Task: estimate the r²SCAN result for LaIrAl$_3$ (I4mm).
Answer: formation enthalpy -0.75 eV/atom

Q: What does HSE give for the (100) surface plane of CaNi$_2$SiAs (I4mm) (7.9 Å thick film) (remark: doubtful: it includes the strain energy of another functional's geometry)?
A: The γ$_{surf}$ is 1.22 J/m2.

Q: What does r2SCAN+rVV10 give for a 2D slab of VSe$_2$ (R3m) (layer count 2)?
A: The largest local magnetic moment (spin contribution) is 1.124 Bohr magnetons.

Task: estimate the optB88-vdW result for TiMoAl2 (Imm2) (remark: doubtful: it includes the strain energy of another functional's geometry).
Answer: formation enthalpy -0.26 eV/atom

Task: estimate the r2SCAN+D4 result for a 2D slab of rhombohedral As (1 monolayer).
Answer: electron affinity 3.73 eV

Task: estimate the HISS result for the (101) surface of BaSr2Fe2O6 (I4/mmm) (3.8 Å film) (remark: not the ground state; doubtful: this k-mesh is coarse for a metal).
Answer: electron affinity 1.76 eV

Q: What does vdW-DF3-opt1 give for a neutral Ga vacancy (site 1 of 2) in La5Ga4Al (P4/mmm) (40-atom cell)?
A: The DOS near E$_F$ (about ±0.4 eV) is 0.777 states/eV per atom.

Task: estimate the PET-MAD-S 1.6 (machine-learned potential) result for Ca$_4$Ga$_2$Al (R$\bar{3}$m).
Answer: formation enthalpy -0.34 eV/atom

Task: estimate the HSE result for In$_4$N$_2$PAs (Pmm2).
Answer: calculated energy separation between the highest filled and lowest empty states 0.000 eV

Task: estimate the HSE result for the (010) surface plane of Ag$_2$CdSiSSe$_3$ (Cm) (12.2 Å thick film).
Answer: electron affinity 4.30 eV

Q: What does r2SCAN+rVV10+SOC give for Pt$_4$Pd$_3$Sb (C2/m)?
A: The DOS near E$_F$ (about ±0.4 eV) is 0.881 states/eV per atom.

Q: What does vdW-DF3-opt1 give for an O-for-Se substitution in 1T-TiSe$_2$ (1 of 18 replaced)?
A: The DOS near E$_F$ (about ±0.4 eV) is 0.318 states/eV per atom.